formula; case; functional; remark; result
interstitial H near the interface of nitrided SiO2 on 4H-SiC(11-20); 1.5 Å into the 4H-SiC from interface 2, bonded to 1 N at charge +1, bonded to 2 Si at charge -1; r²SCAN; "one site in one model; its depth differs with its charge; the same calculation in HSE06 missed its lab check"; Fermi level above the 4H-SiC VBM at which charge states +1 and -1 have equal formation energy 1.61 eV
near-interface oxygen vacancy at Al2O3/4H-SiC(0001); Al2O3/4H-SiC interface #1 (Si-face, (0001)), 3.4 Å on the amorphous Al2O3 side, bonded to 3 Al; r²SCAN; "one site in one model; includes a wider rearrangement of the stack; not converged with the cell's size; a lower structure may be missing; the same calculation in HSE06 missed its lab check"; Fermi level above the 4H-SiC VBM at which charge states +2 and 0 have equal formation energy 1.70 eV